Simulation summary

Task: estimate the BLYP result for MgZnO2 [R-3m] (-3% biaxial strain in the (0001) plane).
Answer: strain-induced change in total energy 20.59 meV per atom and mean biaxial stress (tension positive) -11.32 GPa

Task: estimate the GGA-PBEsol result for Co5Pd [No. 38] (ε_biax = -1.5% in the (001) plane) (remark: doubtful).
Answer: strain-induced change in total energy 6.819 meV per atom

Q: What does CHGNet 0.3.0 (machine-learned potential) give for Nb5Si3 [I4/mcm] (+3% biaxial strain in the (001) plane)?
A: The strain-induced change in total energy is 12.37 meV per atom and the mean biaxial stress (tension positive) is 4.318 GPa.

Q: What does GGA-PBEsol give for ordered Ga0.75Al0.25N [No. 156] (strained +3.6% in shear between [0001] and [1-100])?
A: The strain-induced change in total energy is 4.265 meV per atom and the shearing stress is 3.401 GPa.

Task: estimate the MACE-MPA-0 (machine-learned potential) result for TiWSi4 [Amm2] (-2.4% uniaxial strain along [001]) (remark: doubtful: it relaxed to a cell whose proportions differ from the given one's by over 8%).
Answer: strain-induced change in total energy 3.068 meV per atom and uniaxial stress (+ tensile, − compressive) -3.055 GPa

Q: What does optB88-vdW give for TiAsCl [No. 156] (+3% (0001) biaxial strain, out-of-plane dimension fixed)?
A: The strain-induced change in total energy is 14.13 meV per atom and the mean biaxial stress (tension positive) is 3.217 GPa.

Q: What does r2SCAN+D3(BJ) give for ordered Sn0.5Ge0.5Se2 [No. 164] (-2.4% [0001] uniaxial strain)?
A: The strain-induced change in total energy is 1.562 meV per atom and the uniaxial stress (+ tensile, − compressive) is -0.779 GPa.

Q: What does GGA-PBE give for MoGeSi [Cmcm] (+2% biaxial strain in the (010) plane, other dimensions held)?
A: The strain-induced change in total energy is 15.06 meV per atom and the mean biaxial stress (tension positive) is 8.123 GPa.

Q: What does GGA-PBEsol give for Si2CGe [No. 122] (+2% (001) biaxial strain, out-of-plane dimension fixed)?
A: The strain-induced change in total energy is 10.90 meV per atom and the mean biaxial stress (tension positive) is 5.702 GPa.

Q: What does GGA-PBE give for an atomically thin sheet of CdCl2 (uniaxial strain εyy = +3%, y in-plane and ⊥ shortest lattice vector)?
A: The strain-induced change in total energy is 2.555 meV per atom and the 2D uniaxial stress σ (positive in tension) is 0.670 N/m.

Task: estimate the BKS (force field) result for SiO2 [No. 70] (+1% (001) biaxial strain, out-of-plane dimension fixed).
Answer: strain-induced change in total energy 2.587 meV per atom and mean biaxial stress (tension positive) 2.976 GPa

Task: estimate the PBE+D3(BJ)-ATM result for YScSi2O7 [No. 5] (+2% [100] uniaxial strain).
Answer: strain-induced change in total energy 3.324 meV per atom and uniaxial stress (+ tensile, − compressive) 4.388 GPa

Task: estimate the PET-OMat-S (machine-learned potential) result for rock-salt SnSe [No. 225] (-0.75% [001] uniaxial strain).
Answer: strain-induced change in total energy 0.598 meV per atom and uniaxial stress (+ tensile, − compressive) -0.920 GPa

Task: estimate the PET-MAD-S 1.6+D3(BJ) (machine-learned potential) result for TiS3 [No. 11] (+1.5% (001) biaxial strain, out-of-plane dimension fixed).
Answer: strain-induced change in total energy 3.772 meV per atom and mean biaxial stress (tension positive) 2.119 GPa

Task: estimate the LDA result for MgZn2O3 [Cm] (+1.6% biaxial strain in the (001) plane) (remark: doubtful).
Answer: strain-induced change in total energy 3.634 meV per atom

Task: estimate the GGA-PBEsol result for YNbO4 [No. 13] (+2.4% (001) biaxial strain, out-of-plane dimension fixed).
Answer: strain-induced change in total energy 14.13 meV per atom and mean biaxial stress (tension positive) 7.521 GPa